{"compound": "Ni5AlSe2", "space_group": "No. 139", "method": "PBEsol+DMFT", "largest lasting magnetic moment of any d shell in the paramagnetic regime [Bohr magnetons]": 0.080, "highest instantaneous on-site magnetic moment of the d electrons [Bohr magnetons]": 1.020, "quasiparticle mass enhancement": 1.385}
{"compound": "ordered InP0.25As0.75", "space_group": "No. 166", "method": "MACE-MPA-0 (machine-learned potential)", "atomic volume [Å³/atom]": 22.8}
{"compound": "In2AlP3", "space_group": "No. 5", "system": "Ru replacing In (site 2 of 3), 1 of 16 replaced", "method": "HSE06", "remark": "doubtful", "computed maximum gap around the Fermi energy [eV]": 0.681}
{"compound": "YFeF6", "system": "Co replacing Fe in a sheet, doped with 16.7% cobalt", "method": "HSE06", "computed maximum gap around the Fermi energy [eV]": 4.018, "computed electronic gap between occupied and empty levels [eV]": 4.018, "net magnetic moment of the simulation cell (spin only) [Bohr magnetons]": 29, "largest atomic spin magnetic moment [Bohr magnetons]": 4.279}
{"compound": "ScInSe2(11-20) surface", "space_group": "No. 166", "system": "3.9 Å thick film", "method": "MS2", "remark": "doubtful: it includes the strain energy of another functional's geometry", "γ_surf [J m-2]": 0.42}
{"compound": "Mg2Ge", "space_group": "P4/nmm", "system": "Al substituting for Mg (12-fold site), 1 in 16", "method": "r²SCAN", "ΔE_sub [eV]": 0.28}
{"compound": "RuCoNi2", "space_group": "R-3m", "method": "HSE06", "density of states N(E) averaged over approximately E_F ± 0.2 eV [states/eV per atom]": 0.603, "spin polarization near the Fermi level [%]": -59.23, "largest atomic spin magnetic moment [Bohr magnetons]": 2.110}
{"compound": "VPd5(100) surface", "space_group": "No. 65", "system": "3.8 Å thick film", "method": "PBEsol+DMFT", "largest lasting magnetic moment of any d shell in the paramagnetic regime [Bohr magnetons]": 1.480, "highest instantaneous on-site magnetic moment of the d electrons [Bohr magnetons]": 2.251, "quasiparticle mass enhancement": 1.928}